DFT results

[r2SCAN meta-GGA] zeta′-Au5Sn, Y substitutional on Sn (Y_Sn), 1-in-4 replacement: near-Fermi-level density of states (DOS, window half-width ≈ 0.4 eV) = 0.296 states/eV per atom
[MS1] α-silver gallium oxide in R-3m, Cr substitutional on Ga (Cr_Ga), 1-in-7 replacement: calculated largest eigenvalue gap in the neighborhood of the Fermi level = 0.792 eV, calculated highest occupied to lowest unoccupied eigenvalue gap = 0.792 eV [experimental value: undoped AgGaO2 (α, delafossite, R-3m): band gap 2.38 eV]
[r²SCAN+rVV10] Ni2PtF8 (nickel platinum fluoride) in C2/m, (001)-oriented surface, slab thickness = 12.5 Å (remark: not the ground state): E_vac − E_CBM = 5.55 eV
[HSEsol] Sc2Ag2SnS6 in C2/m, (010) surface, 11.2 Å film: ionization potential = 5.95 eV
[DFT (PBEsol)] CdSiSb2, (110) film, about 9 Å thick (on the ordered crystal's own axes), with P for the outermost Sb: E_vac − E_CBM = 4.48 eV
[vdW-DF-C09] Hf4PtS10 in C2/m, sheet, 2 layers: ionization potential = 6.34 eV
[DFT (PBEsol)] Sn2CdSeTe2 in C2: unit-cell parameter a = 7.463 Å, unit-cell parameter b = 12.82 Å, c-axis length = 4.319 Å, mass density = 6.741 g/cm³, nearest-neighbor distance averaged over all atoms = 2.976 Å, Cd–neighbour distance averaged over the 6 closest atoms = 2.988 Å
[DFT (PBEsol)] ordered LaCoGe0.5Si0.5 in P4mm, neutral Si interstitial (Si_i), supercell size: 24 atoms: largest displacement magnitude among host-lattice atoms = 1.115 Å
[MACE-MPA-0 (machine-learned potential)] intermetallic SrLa5Au6 in Cmmm (remark: without LO-TO splitting): top zone-centre optical mode = 104 cm^-1
[rVV10] 2H-tantalum diselenide in P63/mmc, Zr substitutional on Ta (Zr_Ta), 1-in-8 replacement: energy of substitution = -1.04 eV
[r2SCAN meta-GGA] Ba2PdCu3Sb4 (barium palladium copper antimonide) in P-4m2, neutral Sb vacancy (V_Sb) (site 1 of 3), supercell size: 30 atoms: near-Fermi-level density of states (DOS, window half-width ≈ 0.4 eV) = 0.392 states/eV per atom
[PET-MAD-S 1.6 (machine-learned potential)] Pb4Hg4Se7S in P3m1: formation energy = -0.43 eV atom⁻¹
[PET-OMat-S (machine-learned potential)] RhNbSe2Te2 in Pm (remark: doubtful: it includes the strain energy of another functional's geometry): formation energy = -0.53 eV atom⁻¹
[r²SCAN+D4] strontium monofluorophosphate in P21/c: calculated largest eigenvalue gap in the neighborhood of the Fermi level = 6.385 eV, calculated highest occupied to lowest unoccupied eigenvalue gap = 6.385 eV
[v2-sregTM] intermetallic WRuCu2Al6 in Amm2, neutral W-on-Cu antisite (W_Cu) (14-fold site), supercell size: 30 atoms: near-Fermi-level density of states (DOS, window half-width ≈ 0.4 eV) = 0.406 states/eV per atom
[HSE06 hybrid DFT] intermetallic LaSc3Al8 in P3m1, neutral Al vacancy (V_Al) (next to 6 Al, 2 La and 4 Sc), supercell size: 36 atoms: near-Fermi-level density of states (DOS, window half-width ≈ 0.4 eV) = 0.493 states/eV per atom